Computed values

triclinic GaBrI2 (P-1) / HSE06+D3 / calculated smallest direct gap: 3.396 eV
alpha-rubidium azide (I4/mcm) / DD-RSH-CAM / calculated smallest direct gap: 7.913 eV
NaAgC2 (P4/mmm) / DD-r2SCANH / calculated smallest direct gap: 3.619 eV
Cd6Te5Se (Cm) / rev-vdW-DF2 / calculated smallest direct gap: 0.351 eV
monoclinic Sr2Hf3S8 (C2/m), under 4 GPa / DD-r2SCANH / calculated smallest direct gap: 3.044 eV
orthorhombic lanthanum orthotantalate, (100) in-plane biaxial strain of -1.5% / HSE06 / calculated smallest direct gap: 4.922 eV / energy relative to the unstrained cell: 4.430 meV/atom / mean in-plane stress, positive in tension: -3.515 GPa
rhombohedral CaLaBiTe (R3m) / MVS / calculated smallest direct gap: 1.460 eV
monoclinic TiGeN2O (Cc) / CAM-B3LYP+SOC / calculated smallest direct gap: 7.129 eV
CaPbN2 (I-42d) / DD-RSH-CAM / calculated smallest direct gap: 1.479 eV
tetragonal In2Te3 (indium sesquitelluride) (I4_1md) / r2SCAN+D3(BJ)-ATM+SOC / calculated smallest direct gap: 1.459 eV [measured: In2Te3 (F-43m): smallest direct gap 1.14 eV (298 K)]
orthorhombic KAgO2 (Pmmm) / SCAN / calculated smallest direct gap: 1.461 eV
monoclinic In2SSe2 (Cm) / PBEsol (remark: doubtful: the gap is so narrow that the bands may be crossed or inverted) / calculated smallest direct gap: 0.178 eV